DFT results

- low-density a-InGaZnO4 (ρ = 5.53 g/cm³), O atom (bonded to 2 In and 1 Zn; 3.54 Å from the defect) at interstitial H (charge +1; as a hydroxyl; nearest metals In at 2.6 Å, In at 2.6 Å, Ga at 2.8 Å, Zn at 3.1 Å and In at 3.1 Å): LAK on r2SCAN geometries (remark: such values missed their lab check; a learned potential made the glass; includes a lasting rearrangement of the glass) nuclear quadrupole coupling constant C_Q of ¹⁷O 4.86 MHz